Crystal & Symmetry & Case & Theory & Remark & Specific surface energy [J/m²] \\
\hline
Ta₄N₅(001) surface & I4/m & slab thickness = 8.6 Å & DFT-PBE & - & 1.48 \\
alpha-cristobalite-like CO₂(001) surface & - & slab thickness = 5.6 Å & MACE-MPA-0 (machine-learned potential) & - & -0.50 \\
tetragonal WSi₂(001) surface & I4/mmm & slab thickness = 7.9 Å & DFT-PBEsol & doubtful: it includes the strain energy of another functional's geometry & 2.72 \\
TaNbCS(010) surface & Imm2 & slab thickness = 4.7 Å & MACE-MPA-0 (machine-learned potential) & - & 1.70 \\
FeCo₂Ni₂(100) surface & C2/m & slab thickness = 14.2 Å & MACE-MPA-0 (machine-learned potential) & - & 2.41 \\
CoNi₂Si₆(101̄0) surface & P3̄m1 & slab thickness = 6.5 Å & MACE-MPA-0 (machine-learned potential) & - & 1.43 \\
D022 VAl₃(100) surface & - & slab thickness = 3.8 Å & DFT-PBE & - & 1.91 \\
Mn2FeSn & Ama2 & (100) surface, 4.2 Å film & DFT (LDA) & doubtful: it includes the strain energy of another functional's geometry & 2.15 \\